Simulation summary

* tetragonal CaFePdGe2 [I-4m2, No. 119]: DFT-PBEsol (remark: not the ground state) elastic stiffness coefficient c44 47.38 GPa, maximum spin magnetic moment on a single atom 1.666 μ_B
* Ru4IrCoSi2 [P-4m2]: DFT-HSE06 magnetization M 0.80 μB/atom